manganese copper antimonide (MnCu7Sb4) (Amm2) was studied in PBE, where its maximum first-shell Mn–neighbour separation r_max equals 2.871 Å.
Within rev-vdW-DF2, MnNiCl2I2 (Cm) (+1.6% uniaxial strain along [001]) is found to have a maximum first-shell Mn–neighbour separation r_max of 2.528 Å and an average lateral strain of -0.429 %.
Pb4MnS2Te3 (C2/m) (+1% (001) biaxial strain) was studied in PBEsol, where its maximum first-shell Mn–neighbour separation r_max equals 3.101 Å and its (001) out-of-plane strain equals -0.554 %.
the Mn-Fe-Pt-Ni compound MnFe2Pt4Ni5 (Pmmm) (under uniaxial strain of +1% in the [100] direction) was studied in PBEsol, where its maximum first-shell Mn–neighbour separation r_max equals 2.605 Å and its average lateral strain equals -0.350 %.
Within PBE, manganese iron nickel phosphide (MnFeNi2P2) (Pmn2_1) (under uniaxial strain of -2% in the [100] direction) is found to have a maximum first-shell Mn–neighbour separation r_max of 2.373 Å and an average lateral strain of 0.800 %.
MnFe5 (P2/m) (-1% biaxial strain in the (010) plane) was studied in PBEsol, where its maximum first-shell Mn–neighbour separation r_max equals 2.416 Å and its (010) out-of-plane strain equals 0.698 %.
Within PBE, the Mn-Fe-Ni compound MnFe2Ni3 (Pmma) (under uniaxial strain of -1.5% in the [001] direction) is found to have a maximum first-shell Mn–neighbour separation r_max of 2.571 Å and an average lateral strain of 1.534 %.
the Mn-Fe-Ni compound MnFe2Ni9 (Cmmm) was studied in PBEsol, where its maximum first-shell Mn–neighbour separation r_max equals 2.495 Å.